Simulation summary

1. surface-fluorinated α-Al<sub>2</sub>O<sub>3</sub>(0001) bearing 15.3 bridge-bonded F per nm², surface Al atom (bonded to 3 F and 3 O; 0.8 Å below the surface's top heavy atom; one of 14 alike): PBEsol ΔSCF on r2SCAN+rVV10 geometries (remark: its lab check passed, but had no case like this) Al 2p3/2 relative binding energy (substrate line set to zero) 0.39 eV